Computed values

WMo2S6 in Cm, sheet, 4 layers by PBE+D3(BJ) (remark: doubtful) → ionization energy 5.04 eV
rhombohedral PbSnSSe(11-20) slab in R3m, no. 160, t_film = 8.5 Å by LDA → ionization energy 4.64 eV
orthorhombic ZnSb(010) slab in Pbca, no. 61, t_film = 3.8 Å by PBEsol → ionization energy 4.64 eV
2H-InAs(11-20) slab, t_film = 12.9 Å by PBE → ionization energy 4.94 eV [observed: InAs (F-43m): ionisation energy 5.31 eV (photothreshold)]
monoclinic In4AlGaAs6(010) slab in Cm, no. 8, t_film = 6.3 Å by PBE → ionization energy 4.81 eV
rock-salt ScN in Fm-3m, (001) surface, 6.7 Å film by PBEsol → ionization energy 3.54 eV
tetragonal BaCdPF(100) slab in P4/nmm, no. 129, t_film = 8.7 Å by PBE+D3(BJ) → ionization energy 3.60 eV
monoclinic ordered Sb2Se1.5Te1.5(010) slab in C2/m, no. 12, t_film = 8.3 Å by r2SCAN → ionization energy 5.05 eV
tetragonal BaWO4(110) slab in I41/amd, no. 141, t_film = 11.3 Å by PBE → ionization energy 6.61 eV
α-cristobalite SiO2(001) slab in P41212, no. 92, t_film = 8.8 Å by PBE → ionization energy 8.09 eV [observed: SiO2 (amorphous): ionisation energy 9.4 eV]
chernovite-(Y) (YAsO4), (110) face, t_film = 10.0 Å by r2SCAN → ionization energy 7.94 eV
orthorhombic InAl2P2As(100) slab in Imm2, no. 44, t_film = 6.0 Å by PBEsol → ionization energy 5.41 eV
rhombohedral PbCdTe2(10-10) slab in R-3m, no. 166, t_film = 7.8 Å by HSE06 → ionization energy 5.34 eV
monoclinic ordered In0.5Ga0.5As(010) slab in Cm, no. 8, t_film = 4.1 Å by PBEsol → ionization energy 5.18 eV
monoclinic CSi2N4(010) slab in P21/m, no. 11, t_film = 5.5 Å by HSE06@PBE → ionization energy 6.95 eV
tetragonal CdZn2S3(100) slab in I-4m2, no. 119, t_film = 7.9 Å by HSE06@PBE → ionization energy 6.71 eV
In2TeSe in Cm, sheet, 1 layer by optB88-vdW (remark: doubtful) → ionization energy 5.70 eV
hexagonal ordered InSe0.5S0.5 in P63mc, no. 186, 2D sheet, 1-layer slab by PBE+D3(BJ) (remark: doubtful) → ionization energy 6.09 eV
rhombohedral ordered Sr0.5Ca0.5Br2(11-20) slab in R-3m, no. 166, t_film = 10.4 Å by HSE06@PBE → ionization energy 6.78 eV
rhombohedral WSeTe in R3m, no. 160, 2D sheet, 3-layer by PBE+D3(BJ) (remark: doubtful) → ionization energy 3.59 eV
rhombohedral ordered Cd0.8Hg0.2S0.2Se0.8(11-20) slab in R3m, no. 160, t_film = 4.3 Å by PBE → ionization energy 5.59 eV
wurtzite CdTe in P63mc, (11-20) surface, 9.2 Å film by HSE06@PBE → ionization energy 5.82 eV [observed: CdTe (F-43m): ionisation energy 5.9 eV (photoemission threshold)]
HfSTe, 2D sheet, +2% in-plane biaxial strain by PBEsol+U (remark: doubtful) → ionization energy 4.86 eV
M'-YTaO4(010) slab in P2/c, no. 13, t_film = 10.8 Å by AM05 → ionization energy 7.37 eV
Sc2F3Br3, point defect Se_Br in a sheet, 1 of 12 replaced by PBE (remark: doubtful) → ionization energy 5.86 eV
tetragonal CuInTe2 in P-4m2, no. 115, 2D sheet, 1-layer slab by PBE+D3(BJ) → ionization energy 4.56 eV
InAlPAs in R3m, (11-20) surface, 10.2 Å film by LDA → ionization energy 5.36 eV
orthorhombic ZnSiN2(010) slab in Pna21, no. 33, t_film = 15.8 Å by HSE06@PBE → ionization energy 7.11 eV
trigonal MoSeTe in P-3m1, no. 164, 2D sheet, 4-layer by HSE06@PBE → ionization energy 4.27 eV
monoclinic LaCu2InO4(010) slab in C2/m, no. 12, t_film = 3.6 Å by LDA → ionization energy 5.44 eV
4H-SnS2, 2D sheet, 5-layer by HSE06@PBE (remark: doubtful) → ionization energy 7.14 eV [observed: SnS2 (P-3m1): ionisation energy 6.44 eV (single crystal, 300 K, slight surface contamination, possible band bending, XPS)]
PtSSe, sheet by LDA+SOC (remark: doubtful) → ionization energy 5.71 eV